{"formula": "LaMg₂(100)/Ba₃In₂O₆(001) contact", "xc": "r2SCAN+rVV10 with HSE06 band edges", "remark": "this method failed a lab check: a barrier's change between two metals on one substrate", "n-type barrier height [eV]": -0.392, "p-type barrier height [eV]": 2.51}
{"formula": "Im-3m Ta(110) on P63/mmc Li3P(0001)", "xc": "r2SCAN+rVV10 with HSE06 band edges", "remark": "this method failed a lab check: a barrier's change between two metals on one substrate", "n-type barrier height [eV]": -0.294, "p-type barrier height [eV]": 1.58}